Computed values

According to HSE06 + SOC, holes in Ba2MgP2 (Ibam) has a Seebeck coefficient at 900 K (doping 1e+18 per cm³) of 681 μV/K, a Seebeck coefficient at 900 K (doping 1e+19 per cm³) of 486 μV/K, a Seebeck coefficient at 900 K (doping 1e+20 per cm³) of 297 μV/K and a Seebeck coefficient at 900 K (doping 1e+21 per cm³) of 138 μV/K. At the r2SCAN+U+rVV10 level, trivanadium heptaoxide (Pmmn) shows a formation energy of -2.3 eV per atom. Measurements on V3O7 (C2/c) find a formation enthalpy of -2327.9 kJ/mol (298 K). At the r2SCAN + SOC level, conduction electrons in Bi3In5S12 (bismuth indium sulfide) (C2/m) shows a Seebeck coefficient at 600 K (doping 1e+18 per cm³) of -633 μV/K, a Seebeck coefficient at 600 K (doping 1e+19 per cm³) of -435 μV/K, a Seebeck coefficient at 600 K (doping 1e+20 per cm³) of -240 μV/K and a Seebeck coefficient at 600 K (doping 1e+21 per cm³) of -77 μV/K. At the r²SCAN level, BaGa4O7 (P63/m) shows a rms displacement along one axis at 298 K (Ba) of 0.083 Å, a rms displacement along one axis at 298 K (Ga) of 0.063 Å and a rms displacement along one axis at 298 K (O) of 0.079 Å. According to r²SCAN, KInGe2O6 (C2/c) has a strongest infrared line of 717 cm-1, a strongest infrared line's intensity of 1052 km/mol, a total infrared intensity of 5880 km/mol and a highest polar longitudinal frequency of 903 cm-1. At the r²SCAN level, cubic tantalum(IV) carbide shows a superconducting temperature at other mu star (0.10) of 14 K and a superconducting temperature at other mu star (0.16) of 9.2 K. According to r²SCAN, Sr2GdO4 (strontium gadolinium oxide) (Pbam) (at 300 K) has a cubic forces at classical thermal displacements percent of harmonic of 21, a four phonon percent of heat carrying phonons scattering of 7 and a tunnelling percent of conductivity of 5. According to r²SCAN, GeNF (Cmc2_1) has a refractive indices for light polarised (along a) of 1.933, a refractive indices for light polarised (along b) of 1.650 and a refractive indices for light polarised (along c) of 1.914.